First-principles data

## LaAgGa₂ (Cmcm, no. 63)
r2SCAN results
CIE L*: 81
a*: -2
CIE b*: 5
C* value in CIELAB color space: 5

## Sr₃AuI₃ (P2₁/m, no. 11)
r²SCAN+rVV10 results
average QTAIM atomic volume of Sr: 21.2 Å³
average QTAIM atomic volume of Au: 47.2 Å³
average QTAIM atomic volume of I: 55.1 Å³

## Hf₃NiGa₂Al₃ (P6̄2m, no. 189)
r2SCAN results
average QTAIM atomic volume of Hf: 15.3 Å³
average QTAIM atomic volume of Ni: 24.1 Å³
average QTAIM atomic volume of Ga: 24.3 Å³
average QTAIM atomic volume of Al: 9.9 Å³

## ordered Hf₀.₅Zr₀.₅Pt₃ (P4/mmm, no. 123)
r2SCAN results
average partial charge on hafnium by Bader partitioning: 2.01 e
average partial charge on zirconium by Bader partitioning: 1.97 e
average partial charge on platinum by Bader partitioning: -0.66 e